DFT results

Crystal	System	Theory	Remark	⁶⁹Ga quadrupole coupling constant [MHz]	Asymmetry parameter of the electric-field-gradient (EFG) tensor	Spin density integrated over the atom's Voronoi cell [electrons]	s-projected spin magnetization within the atom's PAW sphere [electrons]	PAW-sphere p spin population of the atom [electrons]	d-orbital spin population in the atom's PAW sphere [electrons]
GaN	Mn_Ga-Fᵢ complex, charge +1, spin 1, about Cs symmetry, nucleus: Ga with 4 N at 1.93 to 1.98 Å, 3.23 Å from the atom with the most spin, mean of 2 alike	DFT-HSE06	may be spin-contaminated	20.5	0.11	0.004	0.004	0.003	-0.003